{"formula": "rutile GeO2", "sg": "P42/mnm", "case": "Pd on Ge's site", "xc": "HSE06", "zero-phonon line for hole capture in charge state -1 [eV]": 2.90, "Franck-Condon shift d_FC for capture of a hole by a center of charge -1 [eV]": 1.00, "mean energy of the phonons coupled to hole capture by a centre of charge -1 [meV]": 85, "Huang–Rhys factor S (lower bound, hole capture, q = -1)": 11.8, "classical barrier ΔE_b for non-radiative hole capture in the -1 charge state [eV]": 0.90, "photoluminescence peak energy for radiative recombination of a valence-band hole with the defect in charge state -1 [eV]": 1.90}
{"formula": "Cu2O (111) surface, no adsorbates", "case": "reaction Cu* + HCl(g) + TMEDA(g) → Cu vacancy holding 1 H + CuCl(TMEDA)(g) (TMEDA = tetramethylethylenediamine) at a top Cu atom (originally bonded to 1 O), cell area 1.24 nm²", "xc": "RPBE//r2SCAN+rVV10", "remark": "not checked against measurements; its electronic state is in doubt", "energy of the overall reaction per atom removed [eV]": -0.79}
{"formula": "a bilayer of ZrSSe (Se-Zr-S from the bottom) on GaSe sliding from AbbA BcA to AbbA CaB stacking", "case": "sites lettered from the bottom, anions in capitals, strained to a common lattice", "xc": "LDA", "remark": "not checked against measurements", "peak interlayer shear stress (out of AbbA BcA stacking) [MPa]": 448}
{"formula": "WSe2", "case": "recoiling Se atom, 2H polytype, bonded to 3 W, 150-atom cell at 0 K, at r2SCAN+rVV10's lattice, kicked about 3° off [000-1], 128° from pointing at a bonded neighbour, on a line that passes 0.2 Å from the W atom 4.9 Å ahead, one trajectory after a recoil of 46.9 eV", "xc": "r²SCAN", "remark": "not checked against measurements", "maximum potential energy along the trajectory relative to the perfect crystal [eV]": 34.02}
{"formula": "BAs", "sg": "F-43m", "case": "under a constant hydrostatic pressure of 4 GPa, in tension along [111], other stresses relaxed, stress and strain counted from the hydrostatic state", "xc": "r²SCAN", "H(ε = 15%) − H(ε = 0) in tension [meV atom⁻¹]": 252.9, "H(ε = 17.5%) − H(ε = 0) in tension [meV atom⁻¹]": 319.5, "H(ε = 20%) − H(ε = 0) in tension [meV atom⁻¹]": 381.2}
{"formula": "amorphous In-Ga-Zn-O (In:Ga:Zn = 5:1:6)", "case": "O atom (bonded to 1 In and 3 Zn; 3.16 Å from the defect) at interstitial H (charge -1; as a hydroxyl; nearest metals Zn at 2.6 Å, In at 2.7 Å, Ga at 2.8 Å, Zn at 2.8 Å and In at 2.8 Å)", "xc": "r²SCAN", "remark": "such values missed their lab check; a learned potential made the glass; it may ionize in a larger cell; metals trap two of the electrons, and in HSE06 such forms are almost never as stable as charge +1; the sign means little, as η is near 1", "¹⁷O quadrupolar coupling constant C_Q [MHz]": 3.11, "η_Q": 0.92}
{"formula": "HF2⁻-mediated Ge–O bond scission in the GeO model cluster Ge(OH)-OGeOH in water", "case": "3 added explicit waters, c(etchant) = 1 mol/L, along the associative path", "xc": "r2SCAN-D4/SMD//B3LYP-D4", "remark": "this method missed its lab check; the change with temperature is unreliable", "log₁₀(k_TST/s⁻¹) per bond (80 °C, [etchant] = 1 M)": 4.0}
{"formula": "Cu-doped Σ9 (114)[1-10] symmetric tilt grain boundary in fcc Rh", "case": "substitutional at Rh site, 0.82 solute atoms/nm²", "xc": "r²SCAN", "minimum Cu-Rh distance [Å]": 2.55, "Q_Bader of solute Cu [e]": 0.21, "normal expansion relative to the clean grain boundary [Å]": -0.01}
{"formula": "In-Zn-O in the amorphous phase (In:Zn at. ratio 2:1)", "case": "O atom (neighbours In at 2.03 Å (which has 4 O), In at 2.05 Å (4 O), In at 2.17 Å (6 O); 2.59 Å from the defect) at an O vacancy (charge +2; the missing O was bonded to 4 In; nearest metals In at 2.4 Å, In at 2.5 Å, In at 2.5 Å, In at 2.7 Å and Zn at 3.5 Å), 1 eV broadening, energies calibrated against the measured ZnO peak", "xc": "r2SCAN with half a core hole", "remark": "not checked against measurements; a learned potential made the glass", "cross section at the 1st of 3 maxima in the O K-edge NEXAFS spectrum [Mb]": 1.05, "absolute height of the 2nd of 3 peaks in the oxygen K-edge absorption spectrum [Mb]": 0.66, "maximum cross-section of the 3rd of 3 peaks in the O K-edge absorption spectrum [Mb]": 0.45}
{"formula": "PF3 adsorbed on Si-terminated MnP-type RhSi(011) (axes b < a < c) precovered with 12.6 Si per nm²", "case": "A = 1.58 nm²", "xc": "optB88-vdW//rev-vdW-DF2", "remark": "the same calculation in rev-vdW-DF2 missed its lab check on clean surfaces; the search may have missed a lower arrangement of the layer", "chemisorption or physisorption energy (negative if bound) [eV]": -0.39, "ΔΔE_ads vs. clean surface (positive = weaker binding) [eV]": 0.78}
{"formula": "the gas-phase protolysis GeH4 + HBr → GeH3Br + H2", "xc": "CCSD(T)//ωB97X-D3(BJ)", "remark": "the same calculation in ωB97M-V missed its lab check on activation energies; its basis overbinds saddles with such heavy atoms, so the barrier is probably too low", "activation enthalpy at 298 K relative to the separated reactants on the singlet surface [kJ mol⁻¹]": 171.0}
{"formula": "amorphous In-Ga-Zn-O (In:Ga:Zn = 2:3:1)", "case": "O atom (bonded to 3 In; 2.98 Å from the defect) at an O vacancy holding two H (charge +2; as one H on metal and a hydroxyl; the missing O was bonded to 2 In and 2 Ga; nearest metals Ga at 1.9 Å, Ga at 2.4 Å, In at 2.5 Å, In at 3.0 Å and In at 3.4 Å)", "xc": "r²SCAN", "remark": "such values missed their lab check; a learned potential made the glass", "¹⁷O quadrupolar coupling constant C_Q [MHz]": 6.27, "η_Q": 0.38}